First-principles data

near-interface Si dangling-bond defect backed by one N and two C at nitrided SiO2 on 4H-SiC(11-20), 0.6 Å into the 4H-SiC from interface 1, total charge 0, reaction: Si-H + HCl → Si-Cl + H2 by HISS + transition-state theory with a kT/h prefactor (remark: one path at one site in one model; not checked against measurements) => log10 kf (kf in s⁻¹, ZPE-corrected) at 125 °C 3.0, log10 kf (kf in s⁻¹, ZPE-corrected) at 400 °C 7.3, log10 of the ZPE-corrected reverse rate constant in s⁻¹ at 125 °C -9.6, log10 of the ZPE-corrected reverse rate constant in s⁻¹ at 400 °C -0.2
SiO2 on Si(001) (model 2), Si dangling bond (backed by three Si, a model of the Pb1 centre) near the interface, 1.1 Å into the Si from interface 2, total charge +1, reaction: Si-H + H on an anion → bare Si + H2 by r2SCAN + transition-state theory with a kT/h prefactor (remark: one path at one site in one model; the H2 is bound to the site; the same calculation in HSE06 missed its lab check) => log10 kf (kf in s⁻¹, ZPE-corrected) at 125 °C 7.5, log10 kf (kf in s⁻¹, ZPE-corrected) at 400 °C 9.9, log10 of the ZPE-corrected reverse rate constant in s⁻¹ at 125 °C 9.0, log10 of the ZPE-corrected reverse rate constant in s⁻¹ at 400 °C 10.8